DFT results

HSE06 ΔSCF on r²SCAN+rVV10 geometries run on clean (110) surface of GaAs, O atom (in CH3O; bonded to C, and to Ga of the surface) of the adsorbed product of the step MeOH → OMe* + H* (MeOH dissociates at a bond to H), areal coverage of 0.74 per square nanometer (remark: not checked against measurements; the product may have lower forms) finished: core-level O 1s binding-energy shift (relative to O bonded to H and C in gaseous MeOH) = -4.05 eV